DFT results

single adatom of W on Al(111) with one quarter of its top-layer sites taken by Mg
functional: PBEsol
remark: not checked against measurements; the adatom is metastable, as it's lower once it enters or rearranges the surface; functionals disagree on its spin; the added element's arrangement is assumed
hopping diffusion barrier in the easiest direction: 0.555 eV
barrier for exchange with a surface atom: 0.211 eV

single adatom of Mo on Cu(111) with one quarter of its top-layer sites taken by Co
functional: PBEsol
remark: not checked against measurements; functionals disagree on its spin; the added element's arrangement is assumed
hopping diffusion barrier in the easiest direction: 1.263 eV
barrier for exchange with a surface atom: 1.165 eV

single Ag adatom on the diamond(111)–H surface at full termination, one H per top C site
functional: rev-vdW-DF2
remark: the same calculation in r2SCAN+rVV10 missed its lab check on barriers; a barrier under about 0.01 eV isn't resolved
hopping diffusion barrier in the easiest direction: 0.003 eV

lone Na adatom on pristine Ge(100) (asymmetric dimers, p(2×2) periodicity)
functional: PBEsol
remark: the same calculation in r2SCAN+rVV10 missed its lab check on barriers; it lies within the top layers, so is no ordinary adatom
hopping diffusion barrier in the easiest direction: 0.091 eV
hopping diffusion barrier in the second easiest direction: 0.280 eV

one adsorbed H atom on an Rh(110) substrate
functional: RPBE
remark: the same calculation in r2SCAN+rVV10 missed its lab check on barriers
hopping diffusion barrier in the easiest direction: 0.173 eV

Re adatom on bare AlN(10-10)
functional: HSE06//r2SCAN+rVV10
remark: the same calculation in r2SCAN+rVV10 missed its lab check on barriers; assumes that the spin changes freely along the path; functionals disagree on its spin
hopping diffusion barrier in the easiest direction: 0.216 eV
hopping diffusion barrier in the second easiest direction: 1.264 eV

one Pb atom adsorbed on a monolayer of h-BN
functional: HSE06//r2SCAN+rVV10
remark: the same calculation in r2SCAN+rVV10 missed its lab check on barriers
hopping diffusion barrier in the easiest direction: 0.134 eV

one adsorbed Pd atom on an Au(111) substrate
functional: PBEsol
remark: the same calculation in r2SCAN+rVV10 missed its lab check on barriers
hopping diffusion barrier in the easiest direction: 0.138 eV

one adsorbed Pd atom on an Pt(100) substrate
functional: RPBE
remark: the same calculation in r2SCAN+rVV10 missed its lab check on barriers
hopping diffusion barrier in the easiest direction: 0.722 eV
barrier for exchange with a surface atom: 0.601 eV

lone Ag adatom on 3% biaxially compressed Ru(0001)
functional: PBEsol
remark: not checked against measurements
hopping diffusion barrier in the easiest direction: 0.066 eV

isolated cobalt adatom on the (111) surface of iridium subjected to 1.5% tensile biaxial strain
functional: RPBE
remark: not checked against measurements
hopping diffusion barrier in the easiest direction: 0.257 eV

Os adatom on bare InP(110)
functional: r2SCAN+rVV10
remark: this method missed its lab check on barriers; a lower site may have been missed; the adatom is metastable, as it's lower once it enters or rearranges the surface; it may sink or react before it hops; assumes that the spin changes freely along the path
hopping diffusion barrier in the easiest direction: 1.185 eV

a single Sn adatom on W(211)
functional: PBEsol
remark: the same calculation in r2SCAN+rVV10 missed its lab check on barriers
hopping diffusion barrier in the easiest direction: 0.352 eV
hopping diffusion barrier in the second easiest direction: 1.574 eV

one adsorbed Y atom on an Fe(100) substrate
functional: RPBE
remark: the same calculation in r2SCAN+rVV10 missed its lab check on barriers
hopping diffusion barrier in the easiest direction: 0.101 eV
barrier for exchange with a surface atom: 0.589 eV

Ge adatom on bare ZrN(100)
functional: RPBE
remark: the same calculation in r2SCAN+rVV10 missed its lab check on barriers; the program warned about an electronic state
hopping diffusion barrier in the easiest direction: 1.403 eV

one adsorbed Cl atom on an Mg(0001) substrate
functional: PBEsol
remark: the same calculation in r2SCAN+rVV10 missed its lab check on barriers
hopping diffusion barrier in the easiest direction: 0.137 eV

one adsorbed Pt atom on an Mo(211) substrate
functional: PBEsol
remark: the same calculation in r2SCAN+rVV10 missed its lab check on barriers
hopping diffusion barrier in the easiest direction: 0.398 eV
hopping diffusion barrier in the second easiest direction: 1.286 eV
barrier for exchange with a surface atom: 1.452 eV

one adsorbed Zr atom on an Zn(0001) substrate
functional: r2SCAN+rVV10
remark: this method missed its lab check on barriers
hopping diffusion barrier in the easiest direction: 0.877 eV

a single C adatom on Ta(100)
functional: RPBE
remark: the same calculation in r2SCAN+rVV10 missed its lab check on barriers
hopping diffusion barrier in the easiest direction: 1.810 eV

a single Ru adatom on monolayer WS2 under 1.5% of biaxial tension
functional: r2SCAN+rVV10
remark: this method missed its lab check on barriers
hopping diffusion barrier in the easiest direction: 1.054 eV

a single Bi adatom on bare RuAl(110)
functional: rev-vdW-DF2
remark: the same calculation in r2SCAN+rVV10 missed its lab check on barriers
hopping diffusion barrier in the easiest direction: 0.526 eV

single Pb adatom on one-layer WSe2
functional: HSE06//r2SCAN+rVV10
remark: the same calculation in r2SCAN+rVV10 missed its lab check on barriers
hopping diffusion barrier in the easiest direction: 0.259 eV

Si adatom on bare NiAl(110)
functional: RPBE
remark: the same calculation in r2SCAN+rVV10 missed its lab check on barriers
hopping diffusion barrier in the easiest direction: 0.468 eV
hopping diffusion barrier in the second easiest direction: 0.596 eV

one adsorbed Si atom on an Hf(0001) substrate
functional: r2SCAN+rVV10
remark: this method missed its lab check on barriers; the slab's magnetism may be an artefact
hopping diffusion barrier in the easiest direction: 0.282 eV

individual antimony adatom on the surface of monolayer 1T-PtSe2
functional: HSE06//r2SCAN+rVV10
remark: the same calculation in r2SCAN+rVV10 missed its lab check on barriers
hopping diffusion barrier in the easiest direction: 0.899 eV

single Ag adatom on one-layer MoSe2
functional: r2SCAN+rVV10
remark: this method missed its lab check on barriers
hopping diffusion barrier in the easiest direction: 0.077 eV

one adsorbed Ni atom on an Nb(110) substrate
functional: r2SCAN+rVV10
remark: this method missed its lab check on barriers
hopping diffusion barrier in the easiest direction: 0.396 eV

a single C adatom on monolayer 1T-SnS2
functional: HSE06//r2SCAN+rVV10
remark: the same calculation in r2SCAN+rVV10 missed its lab check on barriers; the adatom is metastable, as it's lower once it enters or rearranges the surface; it may sink or react before it hops; the program warned about an electronic state; may depend on the cell and k-mesh; assumes that the spin changes freely along the path
hopping diffusion barrier in the easiest direction: 1.517 eV